Calculated properties

[PBEsol] monoclinic LaRuSi2 [P2_1/m, no. 11], Au dopant on a Ru site (Au_Ru), 1 in 8: DOS near EF (about ±0.4 eV) = 0.419 states/eV per atom
[HISS] hexagonal Zr4AuSnC2 [P-6m2, no. 187]: DOS near EF (about ±0.4 eV) = 0.437 states/eV per atom
[HSE06] rhombohedral FeNi2GeO6 [R3, no. 146], Al dopant on a Ge site (Al_Ge), 1 in 4 (remark: doubtful: the cell isn't fully relaxed): DOS near EF (about ±0.4 eV) = 0.064 states/eV per atom, spin polarization near the Fermi level = 99.99 %, net spin magnetization integrated over the cell = 31 Bohr magnetons, maximum spin magnetic moment on a single atom = 4.145 Bohr magnetons
[optPBE-vdW] trigonal Hf2TiTe6 [P-3m1, no. 164], neutral Te-site vacancy (V_Te) (site 1 of 3), 36-atom cell: DOS near EF (about ±0.4 eV) = 0.462 states/eV per atom
[LAK] cubic perovskite BaNbO3 [Pm-3m, no. 221], Zr dopant on a Nb site (Zr_Nb), 25% Zr: DOS near EF (about ±0.4 eV) = 0.260 states/eV per atom
[HSE06] triclinic CaSc2Zr3N6 [P-1, no. 2], Bi dopant on a Zr site (Bi_Zr) (site 2 of 2), 1 in 9: DOS near EF (about ±0.4 eV) = 0.160 states/eV per atom
[HSE06] trigonal Zr3NiCu2Al3 [P31m, no. 157]: DOS near EF (about ±0.4 eV) = 0.382 states/eV per atom
[rev-vdW-DF2] hexagonal ordered NbW0.5Mo0.5Se4 [P-6m2, no. 187]: DOS near EF (about ±0.4 eV) = 0.418 states/eV per atom
[HSE12] tetragonal Zr2Pt3NiSi4 [P-4m2, no. 115]: DOS near EF (about ±0.4 eV) = 0.196 states/eV per atom
[HSE06] tetragonal K2VFCl4 [P4/mmm, no. 123], neutral K-site vacancy (v_K), 32-atom cell: DOS near EF (about ±0.4 eV) = 0.134 states/eV per atom, spin polarization near the Fermi level = 99.98 %, net spin magnetization integrated over the cell = 7 Bohr magnetons, maximum spin magnetic moment on a single atom = 1.472 Bohr magnetons
[r2SCAN] hexagonal Sc4CuC2Sb [P-6m2, no. 187], neutral C-site vacancy (V_C), 32-atom cell: DOS near EF (about ±0.4 eV) = 0.573 states/eV per atom
[PBEsol] hexagonal Ti7Nb3Ga3Sb3 [P-62m, no. 189], neutral Ti-site vacancy (V_Ti) (8-fold site), 32-atom cell: DOS near EF (about ±0.4 eV) = 0.901 states/eV per atom
[optPBE-vdW] rhombohedral Y8As4PSe3 [R-3m, no. 166], neutral P-on-As antisite defect (P_As) (site 1 of 2), 32-atom cell: DOS near EF (about ±0.4 eV) = 0.303 states/eV per atom
[HSE06] Ni2Si3 [P63/mmc], Pt substituting for Ni, 1 in 12: DOS near EF (about ±0.4 eV) = 0.215 states/eV per atom
[r2SCAN+SOC] purple gold (AuAl2), Re dopant on an Au site (Re_Au), 1 in 16 (remark: doubtful): DOS near EF (about ±0.4 eV) = 0.346 states/eV per atom
[PBEsol] cubic NbCo5 [F-43m, no. 216], neutral Co-site vacancy (V_Co) (6-fold site), 24-atom cell: DOS near EF (about ±0.4 eV) = 1.331 states/eV per atom, spin polarization near the Fermi level = -59.50 %, net spin magnetization integrated over the cell = 22.02 Bohr magnetons, maximum spin magnetic moment on a single atom = 1.534 Bohr magnetons
[PBEsol] tetragonal Sr2ScIr4Ge3 [P-4m2, no. 115]: DOS near EF (about ±0.4 eV) = 0.461 states/eV per atom
[PBEsol] orthorhombic Tl2CrFCl3 [Immm, no. 71]: DOS near EF (about ±0.4 eV) = 0.196 states/eV per atom, spin polarization near the Fermi level = 89.88 %, maximum spin magnetic moment on a single atom = 3.208 Bohr magnetons
[HSE06] monoclinic Ta7PbW8 [C2/m, no. 12], close pair: DOS near EF (about ±0.4 eV) = 0.474 states/eV per atom
[HSE06] Nb2W5Mo5 [C2/m], neutral W vacancy (next to 6 Mo and 2 W), 36-atom cell: DOS near EF (about ±0.4 eV) = 0.444 states/eV per atom
[optPBE-vdW] TiW2NbSe8 [P-6m2], In substituting for W, 12.5% In: DOS near EF (about ±0.4 eV) = 0.516 states/eV per atom
[r2SCAN] tetragonal MgTi2O4 [I4_1/amd, no. 141], Fe dopant on a Mg site (Fe_Mg), 1 in 4: DOS near EF (about ±0.4 eV) = 0.474 states/eV per atom, spin polarization near the Fermi level = -4.00 %, net spin magnetization integrated over the cell = 2.904 Bohr magnetons, maximum spin magnetic moment on a single atom = 3.253 Bohr magnetons
[r2SCAN+rVV10] V4Cr [R-3m], neutral Cr vacancy, 35-atom cell: DOS near EF (about ±0.4 eV) = 1.237 states/eV per atom
[PBEsol] hexagonal Fe5Si3 [P6_3/mcm, no. 193], W dopant on a Fe site (W_Fe) (15-fold site), 1 in 20: DOS near EF (about ±0.4 eV) = 0.879 states/eV per atom, spin polarization near the Fermi level = -29.60 %, net spin magnetization integrated over the cell = 25.84 Bohr magnetons, maximum spin magnetic moment on a single atom = 1.829 Bohr magnetons